{"formula": "tetragonal GeTe2(110) surface", "sg": "I-42d, tetragonal", "case": "8.2 Å film", "xc": "DFT-LDA", "surface energy per unit area [J m-2]": 0.43}
{"formula": "In4SbTe3", "sg": "I4/mmm", "case": "(100) surface, 9.2 Å film", "xc": "GGA-PBEsol", "surface energy per unit area [J m-2]": 0.31}
{"formula": "hexagonal Ru2CoNi(11-20) surface", "sg": "P-6m2, hexagonal", "case": "7.8 Å film", "xc": "GGA-PBEsol", "surface energy per unit area [J m-2]": 3.18}
{"formula": "Sc5ZrRu6", "sg": "Immm", "case": "(001) surface, 13.5 Å film", "xc": "HSE", "remark": "doubtful: it includes the strain energy of another functional's geometry", "surface energy per unit area [J m-2]": 2.03}
{"formula": "wolframite-type MgMoO4", "sg": "P2/c", "case": "(001) surface, 4.9 Å film", "xc": "HSE", "surface energy per unit area [J m-2]": 0.53}
{"formula": "KCaBrI2", "sg": "P21/m", "case": "(010) surface, 4.6 Å film", "xc": "HSE", "surface energy per unit area [J m-2]": 0.12}
{"formula": "tetragonal Rb2MgCl2Br2(100) surface", "sg": "I4/mmm, tetragonal", "case": "7.5 Å film", "xc": "r²SCAN", "surface energy per unit area [J m-2]": 0.24}
{"formula": "NbIr5Ga4", "sg": "P4/mmm", "case": "(110) surface, 4.2 Å film", "xc": "GGA-PBEsol", "surface energy per unit area [J m-2]": 2.22}
{"formula": "trigonal Pb2SnSTe2(11-20) surface", "sg": "P-3m1, trigonal", "case": "8.8 Å film", "xc": "revTPSS", "remark": "doubtful: it includes the strain energy of another functional's geometry", "surface energy per unit area [J m-2]": 0.29}
{"formula": "hexagonal Ti4AuC2As(11-20) surface", "sg": "P-6m2, hexagonal", "case": "4.6 Å film", "xc": "r²SCAN", "surface energy per unit area [J m-2]": 2.11}
{"formula": "tetragonal RbNaS(100) surface", "sg": "P4/nmm, tetragonal", "case": "11.6 Å film", "xc": "r²SCAN", "surface energy per unit area [J m-2]": 0.42}
{"formula": "HfZr2Zn3", "sg": "P4/mmm", "case": "(101) surface, 12.4 Å film", "xc": "vdW-DF-C09", "remark": "doubtful: it includes the strain energy of another functional's geometry", "surface energy per unit area [J m-2]": 2.40}
{"formula": "monoclinic BaUTe4(110) surface", "sg": "C2/m, monoclinic", "case": "11.1 Å film", "xc": "GGA-PBEsol", "surface energy per unit area [J m-2]": 0.58}
{"formula": "orthorhombic TiIrO4(010) surface", "sg": "Pmn21, orthorhombic", "case": "9.1 Å film", "xc": "OFR2", "remark": "doubtful: it includes the strain energy of another functional's geometry", "surface energy per unit area [J m-2]": 1.11}
{"formula": "tetragonal YbAu2Si2(100) surface", "sg": "I4/mmm, tetragonal", "case": "10.6 Å film", "xc": "HSE", "remark": "doubtful: it includes the strain energy of another functional's geometry", "surface energy per unit area [J m-2]": 1.06}
{"formula": "cubic Co3Ni(111) surface", "sg": "Pm-3m, cubic", "case": "4.0 Å film", "xc": "MEAM (force field)", "surface energy per unit area [J m-2]": 1.76}
{"formula": "orthorhombic Cd2ZnS2Te(010) surface", "sg": "Imm2, orthorhombic", "case": "8.4 Å film", "xc": "PET-MAD-S 1.6 (machine-learned potential)", "surface energy per unit area [J m-2]": 0.38}
{"formula": "tetragonal Ti5In2Sn(100) surface", "sg": "I4/mmm, tetragonal", "case": "10.3 Å film", "xc": "r²SCAN", "surface energy per unit area [J m-2]": 1.53}
{"formula": "orthorhombic CdHg2S3(100) surface", "sg": "Imm2, orthorhombic", "case": "12.4 Å film", "xc": "r²SCAN", "surface energy per unit area [J m-2]": 0.31}
{"formula": "orthorhombic Hf3NiGe2(100) surface", "sg": "Pnma, orthorhombic", "case": "15.9 Å film", "xc": "HSE", "remark": "doubtful: it includes the strain energy of another functional's geometry", "surface energy per unit area [J m-2]": 1.95}
{"formula": "orthorhombic TaNiGe(100) surface", "sg": "Pnma, orthorhombic", "case": "6.2 Å film", "xc": "GGA-PBEsol", "surface energy per unit area [J m-2]": 2.91}
{"formula": "tetragonal Ta2TiO6(001) surface", "sg": "P42/mnm, tetragonal", "case": "17.8 Å film", "xc": "GGA-PBEsol", "surface energy per unit area [J m-2]": 1.49}
{"formula": "tetragonal La2YSb2(101) surface", "sg": "P4/mbm, tetragonal", "case": "7.7 Å film", "xc": "GGA-PBEsol", "surface energy per unit area [J m-2]": 1.19}
{"formula": "orthorhombic NbRh5(100) surface", "sg": "Cmmm, orthorhombic", "case": "7.7 Å film", "xc": "HISS", "remark": "doubtful: it includes the strain energy of another functional's geometry", "surface energy per unit area [J m-2]": 3.01}